Computed values

orthorhombic As₂MgSr₂ [Ibam] was studied in r2SCAN+rVV10 shifted to the HSE06 gap, where its refractive index at 589 nm (along a) equals 3.15, its refractive index at 589 nm (along b) equals 3.10 and its refractive index at 589 nm (along c) equals 3.30.

monoclinic AcCeIN₂ [P2₁/m] was studied in r2SCAN+rVV10 shifted to the HSE06 gap, where its refractive index at 589 nm (nearly perpendicular to the bc plane) equals 2.38, its refractive index at 589 nm (along b) equals 2.60 and its refractive index at 589 nm (at 6° from c) equals 2.63.